DFT results

Within r²SCAN + SOC, RbSrTaO<sub>4</sub> (P2<sub>1</sub>/m) is found to have a r2SCAN band gap with spin-orbit coupling of 4.63 eV. Within r²SCAN + SOC, Sc<sub>3</sub>GaTe<sub>6</sub> (Cmc2<sub>1</sub>) is found to have a r2SCAN band gap with spin-orbit coupling of 0.60 eV. MgIn<sub>2</sub>S<sub>4</sub> (Fd-3m) was studied in r²SCAN + SOC, where its r2SCAN band gap with spin-orbit coupling equals 2.19 eV. Within r²SCAN + SOC, KLiAgBr3 (P21/m) is found to have a r2SCAN band gap with spin-orbit coupling of 3.11 eV.